| compound | case | functional | remark | sum of the lowest formation energy and the long-range migration barrier, charge +1 [eV] |
|---|---|---|---|---|
| hydrogen interstitial (H_i) in low-density amorphous InGaZnO4, density 5.24 g/cc | 168-atom model no. 1, EF = E_CBM, chemical potential from ½H2 | DD-PBE0 | a learned potential made the glass; the activation energy is too high, to judge by measurements | 0.97 |